DFT results

| crystal | space group | system | theory | surface energy [J/m²] | lab value |
|---|---|---|---|---|---|
| hcp Cu | P63/mmc, hexagonal | (0001)-oriented surface, d_slab = 6.2 Å | MACE-MPA-0 (machine-learned potential) | 1.21 | Cu (Fm-3m): mean surface energy = 1.65 J/m² (solid-vapour) |